| Compound | Symmetry | Case | Theory | Remark | Result |
|---|---|---|---|---|---|
| Ni2Al2WTi | Imm2, no. 44 | - | MACE-MPA-0 (machine-learned potential) | without LO-TO splitting | highest Γ-point phonon frequency 505 cm^-1 |
| Ga3ScMg2O8 | Cm, no. 8 | - | MACE-MPA-0+D3(BJ) (machine-learned potential) | - | Hill shear modulus 59.21 GPa; Young's modulus (Voigt–Reuss–Hill average) 158.3 GPa; Poisson's ratio from the Hill-averaged bulk and shear moduli 0.337; polycrystalline P-wave velocity 7.217 km s⁻¹; polycrystalline transverse sound velocity 3.581 km s⁻¹; Θ_D (elastic) 537.0 K |
| GaSc2N3 | P-3m1, no. 164 | - | DFT-PBE | - | mean clamped-ion dielectric constant 9.598 |
| Ta2LuYO8 | C2, no. 5 | (001) biaxial strain, ε = +2.4% | MACE-MPA-0 (machine-learned potential) | - | strain energy E_s 8.943 meV per atom; average in-plane normal stress (+ tensile, − compressive) 4.271 GPa |
| Si3C5 | - | sheet, +1.6% biaxial strain in its plane | DFT-PBEsol | doubtful | ionization potential 4.9 eV |
| ordered GaP0.5As0.5 | Pmc21, no. 26 | uniaxial [010] strain of +2.4% | GFN1-xTB (tight binding) | - | strain energy E_s 3.723 meV per atom; uniaxial stress (tension positive) 2.162 GPa |
| W3Ru | P2/m | - | DFT (r2SCAN) | - | minimum first-shell coordination distance d_min of Ru 2.705 angstrom; longest Ru–neighbour distance in the first coordination sphere 2.746 angstrom |
| Sn3CuO4 | P4mm, no. 99 | (001) biaxial strain, ε = +2% | vdW-DF-cx | - | electronic DOS in a window of about ±0.2 eV centered on the Fermi energy 0.251 states/eV per atom; strain energy E_s 7.564 meV per atom; average in-plane normal stress (+ tensile, − compressive) 3.541 GPa |